crystal & symmetry & method & result \\
\hline
CFNa$_{3}$O$_{3}$ & I2$_{1}$2$_{1}$2$_{1}$, #24 & r2SCAN meta-GGA & theoretical band gap 4.25 eV \\
CaLaW4Si4C2 & P4/mmm & r2SCAN meta-GGA & net magnetization 0.00 μB/atom \\
CaCuAs & P63/mmc & r2SCAN meta-GGA & average volume per atom 19.8 Å^3/atom \\
BaHfO$_{6}$RbTa & F-43m, #216 & r2SCAN meta-GGA & formation energy per atom -3.27 eV per atom \\